DFT results

r²SCAN+U predicts that MnInF6 (P-1) has an average spin moment per Mn atom including induced moments of 4 Bohr magnetons.

r²SCAN+U predicts that Ba3Hf2VO9 (C2/m) has an average spin moment per V atom including induced moments of 1 Bohr magnetons.

r²SCAN+U predicts that Li2MnSn3O8 (R-3m) has an average spin moment per Mn atom including induced moments of 5 Bohr magnetons.

r²SCAN+U predicts that VBO3 (P2_1/m) has an average spin moment per V atom including induced moments of 2 Bohr magnetons.

r2SCAN meta-GGA predicts that Sr5Ca6La (Immm) (remark: With all its spins parallel, the crystal lies 14 meV per spin above this order in r2SCAN, which is far less than in the model. So its spins don't follow the model, and none of these values can be relied on) has an average spin moment per La atom including induced moments of 2.31 Bohr magnetons.

r2SCAN meta-GGA predicts that YHfCo4 (F-43m) has an average spin moment per Co atom including induced moments of 0.94 Bohr magnetons.

r2SCAN meta-GGA gives Na3MgRu2O6 (P-1) an average spin moment per Ru atom including induced moments of 0.50 Bohr magnetons.

r2SCAN meta-GGA gives ZrVCr (Imma) an average spin moment per V atom including induced moments of 0.55 Bohr magnetons and an average spin moment per Cr atom including induced moments of 1.76 Bohr magnetons.

r²SCAN+U+rVV10 predicts that RaFe2I8 (P-1) has an average spin moment per Fe atom including induced moments of 5 Bohr magnetons.

r2SCAN meta-GGA predicts that Sr3FeSn2O9 (P-3m1) has an average spin moment per Fe atom including induced moments of 3.98 Bohr magnetons.

r2SCAN meta-GGA predicts that PdCr6S8 (R-3) has an average spin moment per Cr atom including induced moments of 2.78 Bohr magnetons.

r2SCAN meta-GGA gives VNi3Ga2 (P4/mmm) an average spin moment per V atom including induced moments of 2.14 Bohr magnetons.

r²SCAN+U gives Li2Cu2TeO6 (C2/m) an average spin moment per Cu atom including induced moments of 1 Bohr magnetons.

r2SCAN meta-GGA gives MnPS3 (R-3) an average spin moment per Mn atom including induced moments of 4.94 Bohr magnetons.

r²SCAN+U predicts that TlMnF6 (P-1) has an average spin moment per Mn atom including induced moments of 4 Bohr magnetons.

r2SCAN meta-GGA gives MgCrVO4 (Imma) an average spin moment per Cr atom including induced moments of 2.91 Bohr magnetons and an average spin moment per V atom including induced moments of 1.91 Bohr magnetons.

r2SCAN meta-GGA gives KLiMnO2 (C2/m) an average spin moment per Mn atom including induced moments of 4.83 Bohr magnetons.

r²SCAN+rVV10 gives PtF5 (C2/c) an average spin moment per Pt atom including induced moments of 1 Bohr magnetons.

r2SCAN meta-GGA predicts that Sr3Mn2WO9 (P-3m1) has an average spin moment per Mn atom including induced moments of 3.99 Bohr magnetons.

r²SCAN+U gives K2EuBr4 (Pbam) an average spin moment per Eu atom including induced moments of 6.97 Bohr magnetons.

r²SCAN+U gives K2MnSi3O8 (P1) an average spin moment per Mn atom including induced moments of 5 Bohr magnetons.

r²SCAN+U gives RbFeCl3·2H2O (Pcca) an average spin moment per Fe atom including induced moments of 4 Bohr magnetons.

r2SCAN meta-GGA predicts that Lu2MnO2Se2 (P-4m2) has an average spin moment per Mn atom including induced moments of 5 Bohr magnetons.

r2SCAN meta-GGA predicts that Cu2RhBr6 (C2/m) has an average spin moment per Cu atom including induced moments of 0.50 Bohr magnetons.

r2SCAN meta-GGA gives V2CrPtN (P4/mmm) an average spin moment per V atom including induced moments of 1.23 Bohr magnetons and an average spin moment per Cr atom including induced moments of 2.51 Bohr magnetons.

r2SCAN meta-GGA predicts that AcCrPoO6 (P-31c) has an average spin moment per Cr atom including induced moments of 2.79 Bohr magnetons.

r2SCAN meta-GGA predicts that Cs3PtO4 (I4/mmm) has an average spin moment per Pt atom including induced moments of 3 Bohr magnetons.

r²SCAN+U+rVV10 gives RbCaTiBr6 (C2/c) an average spin moment per Ti atom including induced moments of 1 Bohr magnetons.

r²SCAN+U predicts that RbEuCl3 (R3c) has an average spin moment per Eu atom including induced moments of 6.97 Bohr magnetons.

r²SCAN+U predicts that FeTiTaO6 (P4_2nm) has an average spin moment per Fe atom including induced moments of 5 Bohr magnetons.

r2SCAN meta-GGA predicts that La4MnOSe6 (P63mc) has an average spin moment per Mn atom including induced moments of 5 Bohr magnetons.

r²SCAN+U predicts that Mn2As2O7 (C2/m) has an average spin moment per Mn atom including induced moments of 5 Bohr magnetons.